DFT results

Within r²SCAN+rVV10, Na2Sb3Te6 (C2/m) is found to have a formation enthalpy of -0.38 eV/atom.
Within r²SCAN+rVV10, Cd1 Mg3 S4 (I-42m, #121) is found to have a formation enthalpy of -1.43 eV/atom.
Ba1 Ir2 O6 (P-31m, #162) was studied in HSE, where its formation enthalpy equals -1.23 eV/atom.
Within r²SCAN, Al1 Co2 Ge2 (P-3m1, #164) is found to have a formation enthalpy of -0.18 eV/atom.
C1 Ge6 Nb10 (P-31m, #162) was studied in r²SCAN, where its formation enthalpy equals -0.61 eV/atom.
Within r²SCANh, Ca8 O38 Ta11 V1 (P2, #3) (no spin) is found to have a formation enthalpy of -3.16 eV/atom.
Within HSE, Sn4OF6 (P212121) is found to have a formation enthalpy of -2.11 eV/atom.
Ba1 Ga2 Ge1 S6 (P1, #1) was studied in r²SCAN, where its formation enthalpy equals -1.11 eV/atom.
Hf1 Se4 Te1 (P2/m, #10) was studied in vdW-DF-cx, where its formation enthalpy equals -0.65 eV/atom.
Within r²SCAN+U, PdTi2O6 (P42/mnm) is found to have a formation enthalpy of -2.36 eV/atom.
Hf1 Zr1 (P4/mmm, #123) was studied in r²SCAN+rVV10, where its formation enthalpy equals 0.08 eV/atom.
In1 Nb3 O9 (P21/m, #11) was studied in r²SCAN, where its formation enthalpy equals -2.65 eV/atom.